First-principles data

According to HSE06, AuPd₃ [I4/mmm, tetragonal] has a theoretical Eg of 0.00 eV.
According to PET-OMat-S (machine-learned potential), Rh2In3 [P-3m1] has a formation energy per atom of -0.36 eV/atom.
At the HSE06 level, B₄N₂AsP [Pm, monoclinic] (at 3 GPa) (remark: doubtful) shows a theoretical min. direct gap of 1.048 eV.
According to PET-OMat-S (machine-learned potential), LiHgSBr [P3m1] has a Voigt–Reuss–Hill shear modulus of 10.16 GPa, a VRH-averaged elastic modulus E of 27.44 GPa, a stiffness matrix element C11 of 57.35 GPa, a stiffness matrix element C12 of 35.16 GPa, a stiffness matrix element C13 of 15.79 GPa and a stiffness matrix element C33 of 39.96 GPa.
According to r2SCAN+D3(BJ)-ATM, ordered Cs₂AuP₀.₅As₀.₅ [Amm2, orthorhombic] has a theoretical Eg of 1.03 eV.
At the GFN1-xTB (tight binding) level, ordered In₀.₂Ga₀.₈P [R3m, rhombohedral] (uniaxial [0001] strain of +2%) shows a V/N of 23.2 Å^3/atom.
According to PBEsol, Ba₃SrTa₂Se₉ [P3̄m1, trigonal] (remark: without LO-TO splitting) has a highest optical phonon frequency at Γ of 276 cm⁻¹.
At the PET-MAD-S 1.6 (machine-learned potential) level, Ta2Nb3WC4 [Pm] shows a formation energy per atom of -0.61 eV/atom.
According to PBEsol, ordered In₀.₇₅Ga₀.₂₅P₀.₇₅As₀.₂₅ [Cm, monoclinic] (+1.2% isotropic strain within the (001) plane) (remark: without LO-TO splitting) has a highest optical phonon frequency at Γ of 338 cm⁻¹.
According to r2SCAN+SOC, In2GaNSb2 [P3m1] has an average DOS within approximately ±0.2 eV of the Fermi level of 0.161 states/eV per atom.
According to r2SCAN, KNaTiF₆ [P312, trigonal] (+2% isotropic strain within the (101̄0) plane) has a lowest optical phonon frequency at Γ (imaginary shown as negative) of 60.05 cm⁻¹, an average high-frequency dielectric constant of 1.945 and a direction-averaged n(0) of 1.395.
At the SCAN+rVV10 level, HgCd₂STe₂ [Cm, monoclinic] shows a formation energy per atom of -0.41 eV/atom.
At the r2SCAN level, MgZn3Hg2O6 [Pm] (remark: doubtful) shows an orientationally averaged effective hole mass (harmonic average) of 1.138 mₑ.
According to PBEsol, TiW₃N₄ [P6̄m2, hexagonal] has a mass per unit volume of 13.83 g/cm3, a mean NN distance of 2.137 Å, a unit-cell edge length a of 2.824 Å, a lattice parameter c of 11.39 Å and a mean bond length between the W site and its 6 nearest neighbours of 2.172 Å.
According to rVV10, ScIn₂Al [P4/mmm, tetragonal] (remark: doubtful) has a mean magnitude of the group velocity on the Fermi surface of 5.550 10⁵ m/s.
At the r2SCAN level, Rh₄IrPtCu₆ [Cm, monoclinic] shows a mass per unit volume of 12.63 g/cm3, a mean NN distance of 2.579 Å, a unit-cell edge length a of 7.484 Å, a lattice constant b of 7.546 Å, a lattice parameter c of 5.805 Å and a lattice angle β of the conventional cell of 108.8 deg.